r2SCAN on HSE06 geometries run on diamond cubic silicon (Fd-3m, cubic), S_Si-B_Si associate, charge 0, spin 1/2, about C3v symmetry, nucleus: S with 3 Si at 2.32 to 2.33 Å, part of the defect, 3.06 Å from the atom with the most spin (remark: probably depends on the cell's size; the isotropic part lacks core polarization) finished: isotropic ³³S hyperfine constant = 143 MHz, b(³³S) [A∥ = a + 2b] = -0.33 MHz
DD-PBE0 on HSE06 geometries run on bixbyite indium oxide (Ia-3, cubic), S_O center, charge +3, spin 1/2, about C1 symmetry, nucleus: S with 1 O at 1.59 Å and 3 In at 2.51 to 2.63 Å, part of the defect and with the most spin (remark: this charge is never the stable one; the isotropic part lacks core polarization) finished: isotropic ³³S hyperfine constant = 21.4 MHz, b(³³S) [A∥ = a + 2b] = 52.5 MHz
PBEsol on HSE06 geometries run on beta-Si3N4 (P63/m), S on N's site, charge -2, spin 1/2, on the N site with 3 Si at a mean 1.74 Å, about C1 symmetry, nucleus: S with 2 Si at 2.21 to 2.22 Å, part of the defect, 2.21 Å from the atom with the most spin (remark: this charge is never the stable one; the isotropic part lacks core polarization) finished: isotropic ³³S hyperfine constant = 3.10 MHz, b(³³S) [A∥ = a + 2b] = 13.6 MHz
HSE06 run on IGZO (P2/m, monoclinic), S_O center, Ga and Zn ordered in rows, charge +3, spin 1/2, on the O site with 3 In and 1 Zn at a mean 2.12 Å, about C1 symmetry, nucleus: S with 1 O at 1.63 Å, 1 Zn at 2.37 Å and 1 In at 2.49 Å, part of the defect and with the most spin (remark: this charge is never the stable one; the isotropic part lacks core polarization) finished: isotropic ³³S hyperfine constant = 77.4 MHz, b(³³S) [A∥ = a + 2b] = 54.8 MHz
HSE06 run on monoclinic hafnium oxide (P2_1/c, monoclinic), S_O center, charge -1, spin 1/2, on the O site with 3 Hf at a mean 2.08 Å, about C1 symmetry, nucleus: S with 3 Hf at 2.37 to 2.52 Å and 2 O at 2.66 to 2.70 Å, part of the defect, 2.39 Å from the atom with the most spin (remark: the isotropic part lacks core polarization) finished: isotropic ³³S hyperfine constant = -3.72 MHz, b(³³S) [A∥ = a + 2b] = -0.21 MHz